{"compound": "(V_S + 2F) defect near the interface of amorphous HfO₂ with a WS₂ monolayer", "system": "1L-WS₂ side of interface 1, defect-interface separation 1.5 Å", "method": "HISS", "remark": "one site in one model; a metastable level in HSE06; includes a wider rearrangement of the stack; involves a charge at which the stack's own anions bond to each other; the same calculation in HSE06 missed its lab check", "CTL (+2/+1) referenced to the VBM of single-layer WS₂ [eV]": 0.79}